Simulation summary

Crystal; Symmetry; Case; Method; Result
Ga4P2SbAs; No. 6; superlattice period 2 + 2; DFT-PBEsol; atomic volume 22.6 A^3/atom
Ag2AlInTe4; I-4; 1 + 1 superlattice; HSE06@PBE; computed electronic band gap 1.39 eV
Ba2Cd2BiAsF2; P4mm; 1 + 1 superlattice; PET-MAD-S 1.6 (machine-learned potential); enthalpy of formation -2.03 eV per atom
MnPtTeSe; Pma2; 2 + 2 superlattice; PET-OMat-S (machine-learned potential); enthalpy of formation -0.16 eV per atom
PtPdGe2; Pmc21; -; DFT-PBE; enthalpy of formation -0.47 eV per atom
Cd3ZnS2TeSe; No. 6; superlattice period 1 + 1; DFT-PBE; computed electronic band gap 0.53 eV
HgZnSeTe; No. 156; -; DFT-PBEsol; enthalpy of formation -0.29 eV per atom
CaMg2Bi2; No. 164; -; GW (G₀W₀@PBE); computed electronic band gap 1.08 eV
TaS2; -; sheet; DFT (LDA); E_vac − EF 5.28 eV
ZnHgHf2O6; No. 155; superlattice period 1 + 1; DFT-PBEsol; "mass per unit volume 9.691 g/cm3; average nearest-neighbor distance 2.030 Å; a-axis length 5.435 Å; unit-cell parameter c 14.45 Å; mean bond length at the Hg site for 3-fold coordination 2.177 Å; mean bond length at the Zn site for 3-fold coordination 1.944 Å"
InS; -; sheet, two layers, turned 180°, S over S; HSE06@PBE; computed electronic band gap 2.34 eV
M-type lutetium orthotantalate; No. 15; -; DFT-PBE; orientationally averaged effective hole mass (harmonic average) 1.918 m_e